First-principles data

According to LAK with a full core hole on r2SCAN geometries, an O atom (neighbours Ga at 1.86 Å (which has 4 O), In at 2.05 Å (5 O), In at 2.16 Å (5 O)) in amorphous In-Ga-Zn oxide (In:Ga:Zn = 1:4:1) (defect-free, quenched sample 7, 1 eV broadening, energy scale calibrated to ZnO's measured peak) (remark: not checked against measurements; a learned potential made the glass) has an O K-edge absorption intensity at the top of peak 1 of 4 (as a cross section) of 0.80 Mb, an O K-edge XAS peak cross-section (peak 2 of 4) of 1.05 Mb, an absolute height of the 3rd of 4 oxygen K-edge absorption peaks of 0.81 Mb and an oxygen K-edge X-ray absorption cross section at peak 4 of 4 of 0.47 Mb.
At the r2SCAN with half a core hole level, an O atom (neighbours Ga at 1.82 Å (which has 4 O), Zn at 1.99 Å (4 O), Zn at 2.07 Å (4 O), Zn at 2.10 Å (4 O)) in amorphous gallium zinc oxide with an atomic Ga:Zn ratio of 1:5 (defect-free, quenched sample 5, 1 eV broadening, energy scale calibrated to ZnO's measured peak) (remark: not checked against measurements; a learned potential made the glass) shows an O K-edge absorption intensity at the top of peak 1 of 3 (as a cross section) of 1.44 Mb, an O K-edge XAS peak cross-section (peak 2 of 3) of 1.08 Mb and an absolute height of the 3rd of 3 oxygen K-edge absorption peaks of 0.55 Mb.